Task: estimate the r2SCAN meta-GGA result for a Ga atom (bonded to 5 O; 3.95 Å from the defect) (the lower in coupling of 2 such) at an O vacancy holding one H (charge -1; as H on metal; the missing O was bonded to 3 Ga; nearest metals Ga at 1.8 Å, Ga at 1.8 Å, Ga at 2.6 Å, Ga at 3.4 Å and Ga at 3.5 Å) in amorphous In-Ga oxide (In:Ga = 1:5) (remark: such values missed their lab check; a learned potential made the glass; metals trap two of the electrons, and in HSE06 such forms are almost never as stable as charge +1; includes a lasting rearrangement of the glass).
Answer: nuclear quadrupole coupling constant C_Q of ⁷¹Ga -13.8 MHz and electric field gradient asymmetry parameter 0.40

Q: What does r2SCAN meta-GGA give for tetragonal (P42/nmc) HfO2 with Cr on 12.5% of the cation sites and compensating vacancies on 3.12% of the O sites (stress-free, one quasi-random Hf28Cr4O62 cell) (remark: the same calculation in r2SCAN+rVV10 missed its lab check; the tetragonal cell is distorted, and is tetragonal only on average)?
A: The ΔE vs. Pca2_1 is 1.8 meV per formula unit.

Task: estimate the HSE06 hybrid DFT result for a Sn–Cl defect pair (Sn_Si–Cl_i) in diamond cubic elemental silicon (No. 227) (M_tot = 0 μ_B at q = +1, M_tot = 1 μ_B at q = 0) (remark: the pair isn't bound at some charges; depends on the cell's size).
Answer: generalized coordinate change ΔQ, charge states +1/0 1.22 amu^½ Å and largest single-atom relaxation between charge states +1 and 0 0.15 Å

Task: estimate the HSE06 ΔSCF result for a Hf atom (bonded to 6 O at 1.95 to 2.33 Å; 3.3 Å from the defect's centre; 3.3 Å into the amorphous HfO2 from the SiO2/HfO2 interface nearest the channel's lower face) at an O vacancy (charge 0; 4.8 Å into the amorphous HfO2 from the SiO2/HfO2 interface nearest the channel's upper face) in a stack of HfO2/SiO2 bilayer on (110) silicon (remark: atoms' shifts narrowly missed their lab check; one small model of the interface; without the defect, a final state kept from drawing electrons into an empty level; a final state kept from drawing electrons into an empty level; the frozen core made Hf's shifts 21% too large in test molecules).
Answer: Hf 4f core-level shift (CLS) referenced to the same atom in the defect-free cell -0.13 eV